Computed values

Sb2Se2Te [R-3m, #166], (0001) in-plane biaxial strain of -1% by PET-MAD-S 1.6+D3(BJ) (machine-learned potential) (remark: without LO-TO splitting) => highest zone-center phonon frequency 211 cm⁻¹